{"formula": "Al3Co", "sg": "P-3m1", "case": "(11-20) surface, film 8.4 angstroms in thickness", "xc": "DFT-PBEsol", "surface energy [J/m^2]": 1.6}
{"formula": "AgScF4", "sg": "P2_1/c", "case": "(010) surface, film 10.3 angstroms in thickness", "xc": "DFT (LDA)", "remark": "doubtful: it includes the strain energy of another functional's geometry", "surface energy [J/m^2]": 0.8}